DFT results

RhPdCuSb (#216) was studied in DFT-r2SCAN, where its ε_1 at 633 nm equals -2.9 and its imaginary part of the dielectric function at 633 nm equals 12. BaAu₂GaSi (#129) was studied in DFT-r2SCAN, where its ε_1 at 633 nm equals -5.3 and its imaginary part of the dielectric function at 633 nm equals 19. PdPtIn (#12) was studied in DFT-r2SCAN, where its ε_1 at 633 nm equals -4.2 and its imaginary part of the dielectric function at 633 nm equals 21. Y₃Au₂Zn₂Si₄ (#71) was studied in DFT-r2SCAN, where its ε_1 at 633 nm equals 3.7 and its imaginary part of the dielectric function at 633 nm equals 17.